DFT results

Within LAK on r²SCAN geometries, the nearest metal to an H on metal at an O vacancy holding one H (charge -1; with two electrons trapped on metals) in In-Zn-O in the amorphous phase (In:Zn at. ratio 2:1) (remark: such values missed their lab check, which had only other elements; a learned potential made the glass; most sites may ionize in a larger cell; some sites aren't minima in HSE06; some sites include a lasting rearrangement of the glass; most sites are probably less stable than at charge +1) is found to have a mean abs(C_Q) of ¹¹⁵In over 12 sites where the atom is In of 257 MHz, a magnitude of the ¹¹⁵In NQCC C_Q, lowest of 12 In-occupied sites of 95 MHz, a highest absolute value of C_Q(¹¹⁵In) across 12 sites occupied by indium of 432 MHz, a SD (1σ) of abs(C_Q) for ¹¹⁵In over 12 In sites of 110 MHz, a mean absolute value of C_Q(In-115) over the 7 sites bonded to 4 O plus 1 H of 256 MHz and a mean absolute value of C_Q(In-115) over the 4 sites bonded to 5 O plus 1 H of 241 MHz.